First-principles data

formula; system; functional; remark; Bader charge of Zn (ground state) [e]; Bader charge of Zn (with the core hole, counting its charge) [e]; range of the initial-state Zn 2p3/2 shifts over the like atoms (highest less lowest) [eV]
fluorinated wurtzite ZnO(0001), with 5.6 bridging F per nm²; "surface Zn atom (bonded to 3 O, and to Cl of the adsorbate; 1.1 Å below the adsorbate-free surface's top heavy atom; one of 3 alike) beside reacted SiMe3Cl (split into C3H9FSi (with F from the slab, with no bond to the surface) and Cl (on Zn)), coverage 0.92 per nm²"; r²SCAN on r²SCAN+rVV10 geometries; "the slab has an unscreened polarization field; other products may be lower"; 1.32; 1.88; 0.09